Computed values

K4Sr2As2O (I4/mmm) by r2SCAN+rVV10 => εs 15.4